Compound  Space group  Functional  Average distance from the Ge site to its 2 nearest neighbors [angstrom]
Ge6H22N2O6P2  P21/c  r2SCAN+D3(BJ)  1.522